## HfFe2Ge in Fm-3m
DFT (LDA) results
polycrystalline longitudinal elastic wave velocity v_l: 5.731 km s⁻¹
S-wave velocity of the polycrystalline material: 3.140 km s⁻¹
Debye temperature from elastic constants: 448.3 K

## Cs4RbAuO2S in P4/mmm, #123
DFT-r2SCAN results
electron band mass: 0.90 m0

## strontium tetrasulfide in C2/c, #15
DFT-HSE06 results
calculated VBM–CBM gap: 0.00 eV

## Zr4NiGaN2 in P-6m2, #187
BEEF-vdW results
formation energy from the elements: -1.00 eV/atom

## BaAuAlH6 in F-43m
DFT-PBEsol results
formation energy from the elements: -0.16 eV/atom

## Cs2RhCl5 in P4/mmm, #123
AM05 results
magnetic moment: 0.04 μ_B/atom

## hexalithium uranate in R-3m, #166, +3% biaxial strain in the (0001) plane, other dimensions held
TASK results
calculated direct gap E_g,dir: 2.608 eV

## CuZrP2 in P4/nmm, #129, at 1.5 GPa
DFT-HSE06 results
calculated VBM–CBM gap: 0.00 eV

## USbS in I4/mmm
DFT-PBEsol results
volumetric mass density: 9.851 g/cm³
mean nearest-neighbor separation: 2.720 Å
unit-cell parameter a: 3.990 Å
c-axis lattice parameter: 16.59 Å
average Sb-site bond length (8 nearest neighbors): 3.056 Å

## Rb4KNaSb2 in P-6m2, #187
PET-OMAD-S (machine-learned potential) results
remark: without LO-TO splitting
highest Γ-point phonon frequency: 141 1/cm

## SnSi5N8 in F-43m, #216
DFT-PBEsol results
V/N: 9.1 Å³/atom

## indium(III) nitride, +1.5% shear strain between [11-20] and [1-100]
MACE-MPA-0 (machine-learned potential) results
E_strain: 0.576 meV atom⁻¹
τ_shear: 0.761 GPa